First-principles data

[rev-vdW-DF2] MeCp-precovered Rh(211) (1.7 ligands/nm²) with adsorbed OH, supercell area of 1.78 nm² (remark: the layer has a lower arrangement that the search missed): minimum adsorbate–surface O–Rh distance = 2.09 Å, d(O–H) in the adsorbate = 0.98 Å